Simulation summary

Within r2SCAN-D4/SMD//B3LYP-D4, the aqueous cleavage of the Si-C bond of Si(OH)F2-CH3 (a cluster model of a low-k organosilicate) by HF2⁻ (3 further explicit waters, etchant at 1 mol/L, an alternative to the lowest path found, associative path) (remark: this method missed its lab check) is found to have a Gibbs free energy of activation ΔG‡ at 25 °C for the greatest climb from the reactants or any previously reached minimum of 120.6 kJ mol⁻¹. Within ωB97M-V/SMD//B3LYP-D4, the aqueous cleavage of the Si-O bond of Si(CH3)(OH)2-OSiH3 (a cluster model of a low-k organosilicate) by HF with acetic acid (3 further explicit waters, etchant at 1 mol/L, its parts already together, associative path) (remark: this method missed its lab check) is found to have a Gibbs free energy of activation ΔG‡ at 25 °C for the greatest climb from the reactants or any previously reached minimum of 59.0 kJ mol⁻¹ and a base-10 logarithm of the per-bond Eyring rate in s⁻¹ at 25 °C and a pre-associated etchant concentration of 1 mol L⁻¹ of 2.5. Within PBE0-D3(BJ)/SMD//B3LYP-D4, As-doped oxide etching by H$_{3}$PO$_{4}$(aq) (cluster Si(OH)$_{3}$-OAs(OH)$_{2}$, Si-O bond broken) (3 further explicit waters, etchant at 1 mol/L, associative path) (remark: this method missed its lab check) is found to have a Gibbs free energy of activation ΔG‡ at 25 °C for the greatest climb from the reactants or any previously reached minimum of 61.2 kJ mol⁻¹ and a log10 of the Eyring rate constant per bond (s⁻¹) at 25 °C and 1 M etchant of 2.1. Within r2SCAN-D4/SMD//B3LYP-D4, the rupture of the Si–N linkage of Si(NH$_{2}$)$_{2}$F–NH$_{2}$ (a molecular model of silicon nitride) on reaction with the F⁻ ion in water (3 further explicit waters, etchant at 1 mol/L, an alternative to the lowest path found, associative path) (remark: this method missed its lab check; ωB97M-V's Si-N barriers are far below those from measured etch rates) is found to have a Gibbs free energy of activation ΔG‡ at 25 °C for the greatest climb from the reactants or any previously reached minimum of 83.0 kJ mol⁻¹. Within PBE0-D3(BJ)/SMD//B3LYP-D4, the aqueous oxidation of the Si-H bond of Si(OSiH3)3-H (a cluster model of silicon's native oxide) by H2O2 (3 further explicit waters, etchant at 1 mol/L, multistep oxidation) (remark: this method missed its lab check) is found to have a Gibbs free energy of activation ΔG‡ at 25 °C for the greatest climb from the reactants or any previously reached minimum of 105.2 kJ mol⁻¹ and a log10 of the Eyring rate constant per bond (s⁻¹) at 25 °C and 1 M etchant of -5.6. Within ωB97M-V/C-PCM//B3LYP-D4, Ge–H oxidation in Ge(SiH$_{3}$)F$_{2}$–H (SiGe model cluster) by HO$_{2}$⁻(aq) (3 further explicit waters, etchant at 1 mol/L, multistep oxidation) (remark: this method missed its lab check; probably too high, as this functional overestimates saddles with a long O-O bond; ωB97M-V's barriers for Ge and SiGe are far above those from measured etch rates) is found to have an activation free energy at 25 °C (largest rise from the reactants or any earlier minimum, on or off the pathway) of 127.1 kJ mol⁻¹ and a log10 of the Eyring rate constant per bond (s⁻¹) at 25 °C and 1 M etchant of -9.5. Within PBE0-D3(BJ)/SMD//B3LYP-D4, the aqueous cleavage of the Si-Si bond of SiH2-SiH2 in the ring SiH2(SiH2)5 (a cluster model of amorphous silicon) by water (3 further explicit waters, in pure water, associative path) (remark: this method missed its lab check) is found to have a Gibbs free energy of activation ΔG‡ at 25 °C for the greatest climb from the reactants or any previously reached minimum of 122.4 kJ mol⁻¹ and a per-bond log10 TST rate (rate in s⁻¹) in water alone at T = 25 °C of -8.6. Within ωB97M-V/SMD//B3LYP-D4, the aqueous cleavage of the Si-H bond of Si(OSiH3)3-H (a cluster model of silicon's native oxide) by water (3 further explicit waters, in pure water, associative path) (remark: this method missed its lab check) is found to have a Gibbs free energy of activation ΔG‡ at 25 °C for the greatest climb from the reactants or any previously reached minimum of 112.4 kJ mol⁻¹ and a per-bond log10 TST rate (rate in s⁻¹) in water alone at T = 25 °C of -6.9. Within r2SCAN-D4/SMD//B3LYP-D4, Zn–O bond scission in Zn(OH)(H$_{2}$O)$_{2}$–OIn(OH)$_{2}$(H$_{2}$O) by the HF$_{2}$⁻ ion in water (cluster model of In-, Ga-, Zn- or Sn-based oxides like IGZO or ITO) (3 further explicit waters, etchant at 1 mol/L, a path on which the metal first binds the new group) (remark: this method missed its lab check; the metal has fewer neighbors than in many solids, so may react far more easily than its film; the metal may hold too few waters; ωB97M-V's barriers on metals are below measured ones; forms with a further bridge, which can be much lower, were left out) is found to have a Gibbs free energy of activation ΔG‡ at 25 °C for the greatest climb from the reactants or any previously reached minimum of 38.6 kJ mol⁻¹ and a log10 of the Eyring rate constant per bond (s⁻¹) at 25 °C and 1 M etchant of 6.0. Within PBE0-D3(BJ)/SMD//B3LYP-D4, the H$_{3}$PO$_{4}$-aided aqueous reaction of water with the SiO$_{2}$ model cluster Si(OSiH$_{3}$)$_{2}$(OH)-OSiH$_{3}$ that breaks the Si–O bond (3 further explicit waters, etchant at 1 mol/L, associative path) (remark: this method missed its lab check) is found to have a Gibbs free energy of activation ΔG‡ at 25 °C for the greatest climb from the reactants or any previously reached minimum of 67.0 kJ mol⁻¹ and a log10 of the Eyring rate constant per bond (s⁻¹) at 25 °C and 1 M etchant of 1.1. H$_{3}$O⁺-mediated hydrolysis of the Si–C bond of the SiC or SiCO model cluster Si(OH)F$_{2}$-CH$_{2}$SiH$_{3}$ in water (3 further explicit waters, etchant at 1 mol/L, associative path) was studied in PBE0-D3(BJ)/SMD//B3LYP-D4 (remark: this method missed its lab check; probably too high, as the hydronium must stay beside the bond), where its Gibbs free energy of activation ΔG‡ at 25 °C for the greatest climb from the reactants or any previously reached minimum equals 184.3 kJ mol⁻¹ and its log10 of the Eyring rate constant per bond (s⁻¹) at 25 °C and 1 M etchant equals -19.5. the splitting of the Ge–H bond in GeH(GeH$_{3}$)$_{2}$–H (a cluster mimicking Ge) by molecular water under aqueous conditions (no further explicit waters, etchant at 1 mol/L, direct path with no adduct) was studied in PBE0-D3(BJ)/SMD//B3LYP-D4 (remark: this method missed its lab check; ωB97M-V's barriers for Ge and SiGe are far above those from measured etch rates), where its Gibbs free energy of activation ΔG‡ at 25 °C for the greatest climb from the reactants or any previously reached minimum equals 206.0 kJ mol⁻¹ and its per-bond log10 TST rate (rate in s⁻¹) in water alone at T = 25 °C equals -23.3. Si–H bond oxidation by peracetic acid (PAA) in water for the Si(SiH$_{3}$)(SnH$_{3}$)(OH)-H cluster model of SiGeSn (3 further explicit waters, etchant at 1 mol/L, an alternative to the lowest path found, one-step oxidation) was studied in r2SCAN-D4/SMD//B3LYP-D4 (remark: this method missed its lab check), where its Gibbs free energy of activation ΔG‡ at 25 °C for the greatest climb from the reactants or any previously reached minimum equals 62.7 kJ mol⁻¹. Within ωB97M-V/C-PCM//B3LYP-D4, the aqueous cleavage of the Sn-O bond of Sn(OH)3-OGa(OH)2(H2O) (a cluster model of an oxide of In, Ga, Zn or Sn, such as IGZO or ITO) by H3PO4 (3 further explicit waters, etchant at 1 mol/L, a second alternative to the lowest path found, a path on which the metal first binds the new group) (remark: this method missed its lab check; the metal has fewer neighbors than in many solids, so may react far more easily than its film; the metal may hold too few waters; ωB97M-V's barriers on metals are below measured ones; forms with a further bridge, which can be much lower, were left out) is found to have a Gibbs free energy of activation ΔG‡ at 25 °C for the greatest climb from the reactants or any previously reached minimum of 92.0 kJ mol⁻¹. Within PBE0-D3(BJ)/SMD//B3LYP-D4, the cleavage of the Ge–Sn bond by HF in water for the GeH$_{3}$-SnH$_{3}$ cluster model of GeSn (3 further explicit waters, etchant at 1 mol/L, direct path with no adduct) (remark: this method missed its lab check) is found to have a Gibbs free energy of activation ΔG‡ at 25 °C for the greatest climb from the reactants or any previously reached minimum of 141.7 kJ mol⁻¹ and a log10 of the Eyring rate constant per bond (s⁻¹) at 25 °C and 1 M etchant of -12.0. cleavage of the Si–C bond of Si(OH)$_{3}$–CH$_{3}$, a molecular model of a low-κ organosilicate dielectric, by a pair of HF molecules in water (3 further explicit waters, etchant at 1 mol/L, its parts already together, an alternative to the lowest path found, dissociative path) was studied in LC-ωPBE-D3(BJ)/SMD//B3LYP-D4 (remark: this method missed its lab check; rough, as a constrained structure stands in for a saddle), where its Gibbs free energy of activation ΔG‡ at 25 °C for the greatest climb from the reactants or any previously reached minimum equals 176.8 kJ mol⁻¹.